First-principles data

| crystal | space group | case | functional | result | experiment |
|---|---|---|---|---|---|
| orthorhombic perovskite lanthanum indium oxide | - | - | DFT-PBEsol | calculated band gap 2.9 eV | - |
| In4Ga3Sb7 | No. 146 | neutral vacancy on the gallium sublattice, calculated in a cell of 28 atoms | DFT-r2SCAN | average displacement of first-nearest-neighbor atoms away from the defect site -0.266 Å; largest displacement of a host atom 0.347 Å | - |
| ordered Sr0.5Ca0.5Ge2O5 | No. 1 | - | evGW0@r2SCAN | calculated band gap 5.3 eV | - |
| Mg2Cd3HgS6 | Cm | Bi substituting for S (next to 3 Cd and 1 Mg), 1 in 18 | WC | total magnetization of the cell 1 μ_B; largest atomic spin magnetic moment 0.190 μ_B | - |
| delafossite CuInO2 | R-3m | Si substituting for O, 1 in 26 | DFT-HSE06 | calculated largest E_g near the Fermi energy 1.362 eV; calculated HOMO-LUMO gap 1.362 eV; total magnetization of the cell 2 μ_B; largest atomic spin magnetic moment 0.331 μ_B | - |
| In3Ga3P2As4 | Pm | - | PET-OMat-S (machine-learned potential) | longitudinal wave velocity of the polycrystalline aggregate 4.491 km s⁻¹; v_t (polycrystal) 2.549 km s⁻¹; elastic Debye temperature θ_D 286.4 K | - |
| FrScSe2(11-20) | No. 194 | 4.0 Å thick layer | N12-SX | calculated smallest direct gap 3.396 eV | - |
| YLF (lithium yttrium tetrafluoride) | - | neutral yttrium-on-lithium antisite, calculated in a cell of 24 atoms | evGW0@PBEsol | calculated largest E_g near the Fermi energy 7.318 eV; calculated HOMO-LUMO gap 3.592 eV | undoped LiYF4 (scheelite, I41/a): band gap 10.0 eV |